Calculations on α-VIr (Cmmm, No. 65) (-1.5% uniaxial deformation along [100], cell otherwise fixed) with HSEsol (remark: without LO-TO splitting) yield a top optical phonon of 415 cm-1. With r2SCAN meta-GGA, we obtain for Al4P3As (R3m, No. 160) (under an applied pressure of 8 GPa) (remark: without LO-TO splitting) a top optical phonon of 506 cm-1. With DFT (PBEsol), we obtain for Mn2CoAl (F-43m, No. 216) (+0.5% [001] uniaxial strain) (remark: doubtful; without LO-TO splitting) a top optical phonon of 380 cm-1. Calculations on LaInTe (P4/nmm) with PET-OMat-S (machine-learned potential) (remark: without LO-TO splitting) yield a top optical phonon of 145 cm-1.